Calculated properties

| formula | case | functional | kinetic energy of SiCl along the surface normal at t = 9.84 fs [eV] | kinetic energy of SiCl along the surface normal at t = 20.49 fs [eV] | kinetic energy of SiCl along the surface normal at t = 34.32 fs [eV] | kinetic energy of SiCl along the surface normal at t = 50.8 fs [eV] | kinetic energy of SiCl along the surface normal at t = 68.78 fs [eV] | kinetic energy of SiCl along the surface normal at t = 90.39 fs [eV] |
|---|---|---|---|---|---|---|---|---|
| chlorine-modified silicon (100) (starting surface: clean, p(2×2) asymmetric dimers, amount added: 1.7 atoms/nm²) | recoil ejection of SiCl from the surface, individual trajectory after a 9.227 eV surface-normal kick toward the vacuum on SiCl as a whole, linked to the slab by 3 Si–Si bonds, its Si located 1.93 Å below the uppermost atom, 1.18 nm² cell at 0 K | r2SCAN molecular dynamics | 8.28 | 6.23 | 3.99 | 2.78 | 1.90 | 1.17 |